Computed values

compound & symmetry & method & result \\
\hline
Ba$_{2}$Na$_{3}$NpO$_{6}$ & C2/m & r²SCAN+U & Np-projected spin moment magnitude from a calculation with spin-orbit coupling 1.71 μ_B; spin contribution to the total magnetic moment with SOC 1.87 μB per formula unit \\
Br$_{6}$MnPb & P$\bar{3}$1m & r²SCAN+U+rVV10 & Mn-projected spin moment magnitude from a calculation with spin-orbit coupling 3.61 μ_B; spin contribution to the total magnetic moment with SOC 3.04 μB per formula unit \\
CoHfRbS$_{3}$ & P2$_{1}$/m & r²SCAN & Co-projected spin moment magnitude from a calculation with spin-orbit coupling 1.72 μ_B \\
Pd$_{4}$Rb$_{2}$Se$_{17}$U$_{6}$ & P4/mnc & r²SCAN+rVV10 & U-projected spin moment magnitude from a calculation with spin-orbit coupling 1.82 μ_B; spin contribution to the total magnetic moment with SOC 11.37 μB per formula unit \\
LiSrEuTeO6 & Pc & r²SCAN & Eu-projected spin moment magnitude from a calculation with spin-orbit coupling 5.97 μ_B; spin contribution to the total magnetic moment with SOC 5.97 μB per formula unit \\
FeGaMnW & F$\bar{4}$3m & r²SCAN & Mn-projected spin moment magnitude from a calculation with spin-orbit coupling 2.53 μ_B; Fe-projected spin moment magnitude from a calculation with spin-orbit coupling 2.40 μ_B \\
Ir$_{2}$Ni$_{15}$Y$_{2}$ & R$\bar{3}$m & r²SCAN & Ni-projected spin moment magnitude from a calculation with spin-orbit coupling 0.62 μ_B; Ir-projected spin moment magnitude from a calculation with spin-orbit coupling 0.53 μ_B; spin contribution to the total magnetic moment with SOC 9.04 μB per formula unit \\
HfSc$_{2}$Si$_{2}$ & P4/mbm & r²SCAN & Hf-projected spin moment magnitude from a calculation with spin-orbit coupling 0.16 μ_B; spin contribution to the total magnetic moment with SOC 0.63 μB per formula unit \\
NaCa2PaSe4 & P2/m & r²SCAN+rVV10 & Pa-projected spin moment magnitude from a calculation with spin-orbit coupling 1.30 μ_B \\
FeSbV & F$\bar{4}$3m & r²SCAN & V-projected spin moment magnitude from a calculation with spin-orbit coupling 1.55 μ_B; Fe-projected spin moment magnitude from a calculation with spin-orbit coupling 1.81 μ_B \\
KUO2S & P4mm & r²SCAN & U-projected spin moment magnitude from a calculation with spin-orbit coupling 0.87 μ_B \\
MoPd$_{3}$Pt$_{4}$ & I4/mmm & r²SCAN & Mo-projected spin moment magnitude from a calculation with spin-orbit coupling 0.20 μ_B; spin contribution to the total magnetic moment with SOC 0.26 μB per formula unit \\
Pu2H3Cl & P-3m1 & r²SCAN & Pu-projected spin moment magnitude from a calculation with spin-orbit coupling 4.49 μ_B \\
Cl$_{6}$CsKPu & Cc & r²SCAN+U & Pu-projected spin moment magnitude from a calculation with spin-orbit coupling 3.68 μ_B; spin contribution to the total magnetic moment with SOC 3.86 μB per formula unit \\
GeNpO$_{5}$Rb & C2/c & r²SCAN & Np-projected spin moment magnitude from a calculation with spin-orbit coupling 1.67 μ_B \\
Mg$_{2}$MnO$_{6}$Ta & P1 & r²SCAN+U & Mn-projected spin moment magnitude from a calculation with spin-orbit coupling 3.33 μ_B; spin contribution to the total magnetic moment with SOC 4.00 μB per formula unit \\